{"formula": "YIr₂Si₂", "sg": "#67", "case": "substitutional zirconium on the yttrium site (Zr_{Y}), 1 in 6", "xc": "DFT (r2SCAN)", "density of states within about 0.4 eV of the Fermi level [states/eV per atom]": 0.415}
{"formula": "PtSeTe", "sg": "#156", "case": "neutral selenium vacancy (V_{Se}) (site 4 of 4), 36-atom cell, from the pure elements", "xc": "PET-OMat-S (machine-learned potential)", "remark": "doubtful: it includes the strain energy of another functional's geometry", "formation energy [eV]": 1.62}
{"formula": "ordered In₀.₅Ga₀.₅P₀.₇₅As₀.₂₅", "sg": "#160", "case": "neutral interstitial hydrogen (Hᵢ), 48-atom cell, from the pure elements", "xc": "r2SCAN+rVV10", "remark": "doubtful: it includes the strain energy of another functional's geometry", "formation energy [eV]": 1.44}
{"formula": "Sc₂C₃N₆", "sg": "#12", "xc": "DFT (r2SCAN)", "elastic Debye temperature [K]": 671.9}
{"formula": "Ga8PAs7", "sg": "Cm", "xc": "r2SCAN+rVV10", "theoretical widest gap near the Fermi level [eV]": 1.085, "theoretical gap between filled and empty levels [eV]": 1.085}
{"formula": "BaYPt₂", "sg": "#123", "xc": "DFT-PBEsol", "theoretical band gap [eV]": 0.00}
{"formula": "Mg₂ScSn₃", "sg": "#65", "xc": "PET-OMat-S (machine-learned potential)", "volume [Å³/atom]": 23.3}
{"formula": "CrPt5", "sg": "Amm2", "case": "Mo substituting for Cr, 1 in 6", "xc": "DFT-PBEsol", "substitution energy [eV]": -0.73}
{"formula": "Sr3Zn2Sn2", "sg": "Immm", "xc": "DFT-PBEsol", "remark": "without LO-TO splitting", "highest zone-center phonon [cm-1]": 205}
{"formula": "HfSn₂SiO₈", "sg": "#119", "case": "neutral hafnium vacancy (V_{Hf}), 48-atom cell, from the pure elements", "xc": "DFT (LDA)", "remark": "doubtful: it includes the strain energy of another functional's geometry", "formation energy [eV]": 18.43}
{"formula": "Sc3Ir2Zn", "sg": "P4/mmm", "case": "(101) surface, 12.1 Å film", "xc": "v2-sregTM", "work function [eV]": 3.88}
{"formula": "ordered HfS₁.₅Te₀.₅", "sg": "#12", "case": "freestanding sheet, 4 layers", "xc": "HSE06+D3", "theoretical smallest direct gap [eV]": 0.696}
{"formula": "CaV₃O₈(110) slab", "sg": "#12", "case": "14.0 Å film", "xc": "PET-OMat-S (machine-learned potential)", "surface energy [J/m2]": 1.05}
{"formula": "β′-Mg₉Si₅", "case": "substitutional tin on the silicon site (Sn_{Si}) (site 1 of 3), 1 in 10", "xc": "DFT (r2SCAN)", "lattice constant a [Å]": 7.180, "lattice constant c [Å]": 12.42, "mean distance from the doped site to its 9 nearest neighbours [Å]": 2.910, "change in volume per atom [%]": 2.133}
{"formula": "W3Al", "sg": "Pm-3n", "case": "Zn substituting for Al, 1 in 8", "xc": "DFT-PBEsol", "density of states within about 0.4 eV of the Fermi level [states/eV per atom]": 0.371}
{"formula": "SrLaIr₂Ge₄(010) slab", "sg": "#38", "case": "11.0 Å film", "xc": "optB88-vdW", "work function [eV]": 3.50}